DFT results

| Formula | Space group | Functional | Remark | Energy of formation [eV/atom] |
|---|---|---|---|---|
| InVO4 | Pnc2 | r²SCAN+D3(BJ)-ATM | - | -2.2 |
| tetragonal Pb4Sb2O | I4/mmm | MACE-MPA-0 (machine-learned potential) | - | -0.3 |
| tetragonal CaLaSe2 | P4/mmm | LDA | - | -2.0 |
| cubic Sc6Ga2C | Fm-3m | PBEsol | - | -0.6 |
| BeZn4STe4 | I-4 | PBEsol | - | -0.5 |
| TiWAl | P63/mmc | HSE06 | - | -0.2 |
| cubic Li2ZnSi | F-43m | PET-OMat-S (machine-learned potential) | - | -0.3 |
| orthorhombic YAt3 | Cmcm | rVV10 | - | -1.3 |
| monoclinic Sc4S4TeSe | C2/m | LDA | doubtful: it includes the strain energy of another functional's geometry | -1.8 |
| rhombohedral Ga4AlNSb4 | R3m | OFR2 | doubtful: it includes the strain energy of another functional's geometry | 0.0 |
| trigonal Ti3Pt3Ge2Si | P3m1 | SCAN+rVV10 | - | -1.2 |
| rhombohedral BaCa3Pb8 | R32 | r²SCAN | - | -0.3 |
| monoclinic Cs3La3Te5S | Cm | r²SCAN+D3(BJ)-ATM | doubtful: it includes the strain energy of another functional's geometry | -1.8 |
| trigonal Nb5WC3N3 | P3m1 | PET-OMAD-S (machine-learned potential) | - | -0.9 |
| trigonal MgCd2HgTe4 | P3m1 | r²SCAN | - | -0.6 |
| MoSi5C6 | P3m1 | vdW-DF3-opt1 | - | -0.1 |
| tetragonal Rb2SeCl4IBr | I4mm | PET-OMat-S+D3(BJ) (machine-learned potential) | - | -1.3 |
| monoclinic TaNb3BiN3 | Cm | HSE06 | - | -0.5 |
| trigonal BaCa2P2 | P-3m1 | PBEsol | - | -1.1 |
| tetragonal LiIn2BiS2 | I-4m2 | HSE06 | doubtful: it includes the strain energy of another functional's geometry | -0.6 |
| orthorhombic LaYIn2S6 | Pmn21 | PET-OMat-S (machine-learned potential) | - | -1.3 |
| KAlGe | P-6m2 | PBEsol | - | -0.1 |
| TiGeAs | I4mm | HSE06 | - | -0.5 |
| orthorhombic Ca2SnS4 | Pbam | vdW-DF-cx | - | -1.6 |